SiH2Br2(ads) on TaSi2(10-12) with Si termination / r2SCAN+rVV10//rev-vdW-DF2 (remark: the same calculation in rev-vdW-DF2 missed its lab check on binding energies; some starts fell apart, so it may be short-lived) / adsorption Gibbs free energy ΔG_ads(T, p) at T = 200 °C and p = 10 Pa, harmonic approximation 0.26 eV / adsorption Gibbs free energy ΔG_ads(T, p) at T = 300 °C and p = 10 Pa, harmonic approximation 0.53 eV / adsorption Gibbs free energy ΔG_ads(T, p) at T = 400 °C and p = 10 Pa, harmonic approximation 0.79 eV
SiH3N(CH3)2 adsorbed on Si-terminated Mo3Si(110) / RPBE//rev-vdW-DF2 (remark: the same calculation in rev-vdW-DF2 missed its lab check on binding energies) / adsorption Gibbs free energy ΔG_ads(T, p) at T = 200 °C and p = 10 Pa, harmonic approximation 0.37 eV / adsorption Gibbs free energy ΔG_ads(T, p) at T = 300 °C and p = 10 Pa, harmonic approximation 0.68 eV / adsorption Gibbs free energy ΔG_ads(T, p) at T = 400 °C and p = 10 Pa, harmonic approximation 0.98 eV
atomic fluorine adsorbed on Si-terminated NiSi2(111) / optB88-vdW//rev-vdW-DF2 (remark: the same calculation in rev-vdW-DF2 missed its lab check on binding energies) / adsorption Gibbs free energy ΔG_ads(T, p) at T = 200 °C and p = 10 Pa, harmonic approximation -4.39 eV / adsorption Gibbs free energy ΔG_ads(T, p) at T = 300 °C and p = 10 Pa, harmonic approximation -4.18 eV / adsorption Gibbs free energy ΔG_ads(T, p) at T = 400 °C and p = 10 Pa, harmonic approximation -3.97 eV
Ru(dmbd)(CO)3 adsorbed on Al-terminated RuAl(100), dmbd: 2,3-dimethylbutadiene / optB88-vdW//rev-vdW-DF2 (remark: the same calculation in rev-vdW-DF2 missed its lab check on binding energies) / adsorption Gibbs free energy ΔG_ads(T, p) at T = 200 °C and p = 10 Pa, harmonic approximation 0.09 eV / adsorption Gibbs free energy ΔG_ads(T, p) at T = 300 °C and p = 10 Pa, harmonic approximation 0.41 eV / adsorption Gibbs free energy ΔG_ads(T, p) at T = 400 °C and p = 10 Pa, harmonic approximation 0.73 eV
HCHO* on Co(0001) / rev-vdW-DF2 (remark: this method missed its lab check on binding energies) / adsorption Gibbs free energy ΔG_ads(T, p) at T = 200 °C and p = 10 Pa, harmonic approximation 0.15 eV / adsorption Gibbs free energy ΔG_ads(T, p) at T = 300 °C and p = 10 Pa, harmonic approximation 0.40 eV / adsorption Gibbs free energy ΔG_ads(T, p) at T = 400 °C and p = 10 Pa, harmonic approximation 0.66 eV
Al(CH3CH(CH2)CH3)3 adsorbed on Al/Ni-terminated NiAl(110) / rev-vdW-DF2 (remark: this method missed its lab check on binding energies; some starts fell apart, so it may be short-lived) / adsorption Gibbs free energy ΔG_ads(T, p) at T = 200 °C and p = 10 Pa, harmonic approximation 0.19 eV / adsorption Gibbs free energy ΔG_ads(T, p) at T = 300 °C and p = 10 Pa, harmonic approximation 0.49 eV / adsorption Gibbs free energy ΔG_ads(T, p) at T = 400 °C and p = 10 Pa, harmonic approximation 0.78 eV
CH3NCH2 surface species on NiSi(010) with Ni and Si in the outermost layer (axis lengths b < a < c) / optB88-vdW//rev-vdW-DF2 (remark: the same calculation in rev-vdW-DF2 missed its lab check on binding energies) / adsorption Gibbs free energy ΔG_ads(T, p) at T = 200 °C and p = 10 Pa, harmonic approximation -1.02 eV / adsorption Gibbs free energy ΔG_ads(T, p) at T = 300 °C and p = 10 Pa, harmonic approximation -0.74 eV / adsorption Gibbs free energy ΔG_ads(T, p) at T = 400 °C and p = 10 Pa, harmonic approximation -0.46 eV
CH3CH(CH3)OH on Al-terminated γ-TiAl(110) / rev-vdW-DF2 (remark: this method missed its lab check on binding energies) / adsorption Gibbs free energy ΔG_ads(T, p) at T = 200 °C and p = 10 Pa, harmonic approximation 0.39 eV / adsorption Gibbs free energy ΔG_ads(T, p) at T = 300 °C and p = 10 Pa, harmonic approximation 0.63 eV / adsorption Gibbs free energy ΔG_ads(T, p) at T = 400 °C and p = 10 Pa, harmonic approximation 0.88 eV
Si2H6 adsorbed on the Co/Si-terminated CoSi(100) surface / optB88-vdW//rev-vdW-DF2 (remark: the same calculation in rev-vdW-DF2 missed its lab check on binding energies; some starts fell apart, so it may be short-lived) / adsorption Gibbs free energy ΔG_ads(T, p) at T = 200 °C and p = 10 Pa, harmonic approximation -0.79 eV / adsorption Gibbs free energy ΔG_ads(T, p) at T = 300 °C and p = 10 Pa, harmonic approximation -0.53 eV / adsorption Gibbs free energy ΔG_ads(T, p) at T = 400 °C and p = 10 Pa, harmonic approximation -0.28 eV
CH3NH2 adsorbed on the N-terminated (10-11) surface of ε-TaN / RPBE//rev-vdW-DF2 (remark: the same calculation in rev-vdW-DF2 missed its lab check on binding energies) / adsorption Gibbs free energy ΔG_ads(T, p) at T = 200 °C and p = 10 Pa, harmonic approximation 0.00 eV / adsorption Gibbs free energy ΔG_ads(T, p) at T = 300 °C and p = 10 Pa, harmonic approximation 0.24 eV / adsorption Gibbs free energy ΔG_ads(T, p) at T = 400 °C and p = 10 Pa, harmonic approximation 0.48 eV
CH2CHCCH adsorbed on Mo/Si-terminated tetragonal MoSi2(110) / r2SCAN+rVV10//rev-vdW-DF2 (remark: the same calculation in rev-vdW-DF2 missed its lab check on binding energies) / adsorption Gibbs free energy ΔG_ads(T, p) at T = 200 °C and p = 10 Pa, harmonic approximation -2.08 eV / adsorption Gibbs free energy ΔG_ads(T, p) at T = 300 °C and p = 10 Pa, harmonic approximation -1.76 eV / adsorption Gibbs free energy ΔG_ads(T, p) at T = 400 °C and p = 10 Pa, harmonic approximation -1.44 eV
CH3NC(CH3)NCH2* on Ru(10-15) / r2SCAN+rVV10//rev-vdW-DF2 (remark: the same calculation in rev-vdW-DF2 missed its lab check on binding energies) / adsorption Gibbs free energy ΔG_ads(T, p) at T = 200 °C and p = 10 Pa, harmonic approximation -2.67 eV / adsorption Gibbs free energy ΔG_ads(T, p) at T = 300 °C and p = 10 Pa, harmonic approximation -2.38 eV / adsorption Gibbs free energy ΔG_ads(T, p) at T = 400 °C and p = 10 Pa, harmonic approximation -2.08 eV